When Ti3Co2Cu (P4/mmm, No. 123) (-1.5% equibiaxial strain in (001)) is calculated with PBEsol, the volume is 13.0 Å^3/atom.

We ran optB88-vdW on LiAlS2 (I-42d, No. 122) and found that its volume is 19.8 Å^3/atom.

When BaZnOTe (P63mc, No. 186) is calculated with r²SCAN+D3(BJ), the volume is 25.5 Å^3/atom.

When chalcopyrite ZnSnP2 (I-42d) is calculated with PET-OMAD-S (machine-learned potential), the volume is 22.3 Å^3/atom.

We ran r2SCAN on Ta2Pd3Ag (P4mm, No. 99) and found that its volume is 16.1 Å^3/atom.

We ran PBEsol on BaCuInSn2 (Imm2, No. 44) and found that its volume is 25.7 Å^3/atom.

When TiPd2In (Fm-3m) is calculated with GAM, the volume is 17.2 Å^3/atom.

We ran r2SCAN on Ru2N (Pnnm, No. 58) and found that its volume is 11.5 Å^3/atom.